At the PBE level, monoclinic Co4Mn3WP4 (No. 6) shows an E_f of -0.60 eV per atom.